DFT results

[RPBE] LuAu3 in Pmmn (remark: +0.99 eV on another face): ΔE_O* − ΔE_OH* from RPBE = 0.76 eV